DFT results

formula, case, theory, remark, Arrhenius E_des for intact molecular desorption at 250 °C [eV], log10 of the molecular desorption rate constant in s⁻¹ at 150 °C, log10 of the molecular desorption rate constant in s⁻¹ at 250 °C, log10 of the molecular desorption rate constant in s⁻¹ at 350 °C
amorphous HfO2 surface with an OH density of 6.7 nm⁻², "trichloro(cyclopentadienyl)hafnium adsorbed on a full inhibitor layer of acetic acid (bound by AcOH + OH* → C2H3O2* + H2O; 6.7 per nm²), less one molecule per cell,, A = 1.19 nm² per cell", transition-state theory on ωB97M-V//r²SCAN+rVV10, not checked against measurements; one patch of a glass that a learned potential made; with estimated vibrations, 1.34, 2.8, 5.9, 7.9